With r²SCAN, we obtain for a W vacancy in a stack of amorphous Al2O3 between W(110) electrodes with 6.2 more O per nm² (interface 1, electrode-side interfacial plane, coordination 2 O + 6 W, 8.8×10^13 cm^-2) (remark: one site in one model) a shortest distance across the vacancy, W-W of 2.55 Å.